Crystal; Case; Method; Remark; Nuclear quadrupole coupling constant C_Q of ⁶⁷Zn [MHz]; η_Q
a-InGaZnO4 (cooling rate 270 K/ps); "Zn atom (bonded to 4 O; 2.48 Å from the defect) at interstitial H (charge +1; as a hydroxyl; nearest metals Zn at 2.4 Å, Zn at 2.5 Å, Ga at 2.6 Å, In at 2.8 Å and Zn at 2.8 Å)"; r2SCAN; "such values missed their lab check; a learned potential made the glass; includes a lasting rearrangement of the glass; the sign means little, as η is near 1"; -14.7; 0.98